Computed values

We ran DFT-r2SCAN on N-vacancy-assisted migration of N-site S in WC-type tantalum mononitride and found that its E_mig within the (0 0 1) plane is 4.93 eV, its max. ETS over solute jumps is 4.68 eV and its upper limit on E_mig for 3D diffusion is 7.99 eV.
We ran DFT-r2SCAN on Ar migration by the interstitial mechanism in ZrO2 (space group P21/c) (monoclinic, charge 0) and found that its E_mig within the (1 0 0) plane is 2.34 eV and its upper limit on E_mig for 3D diffusion is 2.53 eV.
We ran DFT-r2SCAN on diffusion of interstitial As in bixbyite scandium(III) oxide (-1 charge state) and found that its migration barrier in all three dimensions is 1.16 eV.
When Ti migration by the vacancy mechanism in In2O3 (space group Ia-3) (bixbyite, on In's site, paired with a vacancy of In, charge -2) is calculated with DFT-HSE06 (remark: The lowest form's or the saddle's largest moves, in the smaller cell and then in HSE06, add up to over 0.8 Å, so HSE06's value is less sure), the migration barrier in all three dimensions is 2.59 eV and the max. ETS over solute jumps is 2.57 eV.
When In-vacancy-assisted migration of In-site Be in indium(III) phosphide (-4 charge state) is calculated with DFT-r2SCAN (remark: The guest and the vacancy have formal charges of one sign, so they may repel, and be kept together only by the definition), the migration barrier in all three dimensions is 2.08 eV and the max. ETS over solute jumps is 2.08 eV.
We ran DFT-r2SCAN on diffusion of interstitial H in bixbyite yttrium(III) oxide (+1 charge state) and found that its migration barrier in all three dimensions is 0.93 eV.
When diffusion of interstitial Co in orthorhombic yttrium trifluoride (neutral, unpaired electrons: 1) is calculated with DFT-HSE06, the migration barrier height along [0 1 0] is 0.18 eV.
We ran RPA+ on HSE06's orbitals on diffusion of interstitial Ar in monoclinic hafnium dioxide (neutral) (remark: this method missed its lab check) and found that its E_mig (within the (1 0 0) plane) is 2.70 eV.
We ran DFT-r2SCAN on diffusion of interstitial Co in 3C-carborundum (neutral, unpaired electrons: 1) (remark: this method missed its lab check) and found that its migration energy for three-dimensional diffusion is 2.58 eV.
When K migration by the interstitial mechanism in Al2O3 (corundum, charge +1) is calculated with RPA+ on r2SCAN's orbitals (remark: this method missed its lab check), the E_mig (within the (0 0 1) plane) is 2.73 eV.
We ran DFT-r2SCAN on N migration by the interstitial mechanism in TiSi2 (space group Fddd) (C54) and found that its migration barrier height along [0 1 1] is 0.93 eV and its upper limit on E_mig for 3D diffusion is 0.96 eV.
We ran DFT-r2SCAN on diffusion of interstitial Co in gallium(III) phosphide (neutral, unpaired electrons: 1) (remark: The search reached its limit of time before it had tried every likely hop, so a lower path is likelier than usual) and found that its migration energy for three-dimensional diffusion is 0.33 eV.
When diffusion of interstitial F in wurtzite beryllia (+1 charge state) is calculated with DFT-r2SCAN (remark: At the highest saddle the closed shell isn't the lowest electronic state), the migration barrier in all three dimensions is 2.26 eV.
We ran DFT-r2SCAN on Al migration by the interstitial mechanism in LiTaO3 (space group R3c) (rhombohedral, charge +3) and found that its E_mig within the (0 0 1) plane is 2.49 eV and its upper limit on E_mig for 3D diffusion is 2.66 eV.
When Ca vacancy (V_Ca) diffusion in B3Ca5FO9 (space group Cm) (ion charge: 2, path: the easiest) is calculated with HSE06 on a learned potential's paths, the migration energy is 0.86 eV.
When diffusion of interstitial K in benitoite-type CaKO9P3 (ion charge: 1, path: the easiest) is calculated with r2SCAN on a learned potential's paths, the migration energy is 1.09 eV.
When diffusion of interstitial Br in rutile stannic oxide (+1 charge state) is calculated with DFT-r2SCAN, the migration barrier height along [0 0 1] is 0.42 eV and the upper limit on E_mig for 3D diffusion is 0.75 eV.
When diffusion of interstitial S in orthorhombic disilicon dinitride oxide (-2 charge state) is calculated with DFT-HSE06, the migration barrier height along [0 0 1] is 0.95 eV.
When diffusion of interstitial Ta in hexagonal lanthanum(III) oxide (+5 charge state) is calculated with DFT-r2SCAN, the E_mig within the (0 0 1) plane is 1.73 eV and the upper limit on E_mig for 3D diffusion is 2.76 eV.
When diffusion of interstitial Sb in cadmium(II) telluride (+1 charge state) is calculated with DFT-HSE06 (remark: The search reached its limit of time before it had tried every likely hop, so a lower path is likelier than usual; this method missed its lab check), the migration energy for three-dimensional diffusion is 0.56 eV.
When Al migration by the vacancy mechanism in GaN (wurtzite, on Ga's site, paired with a vacancy of Ga, charge -3) is calculated with RPA+ on r2SCAN's orbitals (remark: this method missed its lab check), the E_mig (within the (0 0 1) plane) is 2.17 eV.
When Ga-vacancy-assisted migration of Ga-site Zr in β-gallia (-2 charge state) is calculated with DFT-r2SCAN (remark: r2SCAN's barrier changed by -0.36 eV from the smaller supercell to the larger, so it may not be converged in the cell's size), the migration barrier height along [0 1 0] is 2.12 eV, the max. ETS over solute jumps is 2.12 eV, the Em in the (0 0 1) plane (upper bound) is 3.14 eV and the upper limit on E_mig for 3D diffusion is 3.39 eV.
When diffusion of interstitial Al in ordered Ga0.25Al0.75P (space group P-43m) (ion charge: 3, path: the easiest) is calculated with r2SCAN on a learned potential's paths, the migration energy is 1.37 eV.
We ran DFT-HSE06 on diffusion of interstitial In in zinc-blende boron nitride (+3 charge state) (remark: In r2SCAN a form with the displaced host atom further from the guest, or the host further rearranged, lies up to 0.3 eV below the lowest compact form; this method missed its lab check) and found that its migration energy for three-dimensional diffusion is 4.92 eV.
We ran DFT-r2SCAN on Zr migration by the interstitial mechanism in ZnSe (space group F-43m) (zinc-blende, charge +1, unpaired electrons: 3) (remark: The search reached its limit of time before it had tried every likely hop, so a lower path is likelier than usual; If the spin changes on the way, to 1 unpaired electrons, the barrier in r2SCAN could be as low as 0.78 eV) and found that its migration barrier in all three dimensions is 1.61 eV.
When diffusion of interstitial Cu in zircon-type ZrSiO4 (+1 charge state) is calculated with RPA+ on r2SCAN's orbitals (remark: this method missed its lab check), the E_mig for diffusion along [0 0 1] is 0.05 eV.
We ran r2SCAN on a learned potential's paths on Sr vacancy (V_Sr) diffusion in Au2Ge2Sr (space group I4/mmm) (path: the easiest) and found that its migration energy is 2.02 eV.
When Sc migration by the vacancy mechanism in AlN (wurtzite, on Al's site, paired with a vacancy of Al, charge -3) is calculated with DFT-r2SCAN (remark: this method missed its lab check), the E_mig (within the (0 0 1) plane) is 2.49 eV.
We ran DFT-r2SCAN on diffusion of interstitial In in ordered ferroelectric Hf0.5Zr0.5O2 (+1 charge state) and found that its migration barrier height along [1 0 0] is 1.41 eV, its Em in the (0 1 0) plane (upper bound) is 1.49 eV and its upper limit on E_mig for 3D diffusion is 1.91 eV.
We ran DFT-HSE06 on B migration by the interstitial mechanism in CaF2 (fluorite-type, charge +3) (remark: 1 of the search's elastic bands or relaxations gave no result, which could hide a lower path; this method missed its lab check) and found that its migration energy for three-dimensional diffusion is 0.85 eV.
We ran DFT-r2SCAN on diffusion of interstitial Br in rutile titania (+1 charge state) (remark: this method missed its lab check) and found that its migration energy for three-dimensional diffusion is 0.94 eV.
When Ga-vacancy-assisted migration of Ga-site Sc in gallium(III) arsenide (-3 charge state) is calculated with DFT-r2SCAN, the migration barrier in all three dimensions is 2.04 eV and the max. ETS over solute jumps is 0.41 eV.